DFT-HSE06 predicts that PtLi2Cu4 (I4/mmm, No. 139) (using the PtAu2Cu4 cell parameters) has a mean density of states in a window of roughly ±0.2 eV centred on E_F of 0.258 states/eV per atom.
DFT-r2SCAN gives Pd4CuGaP (P4/mmm, No. 123) a mean density of states in a window of roughly ±0.2 eV centred on E_F of 0.434 states/eV per atom.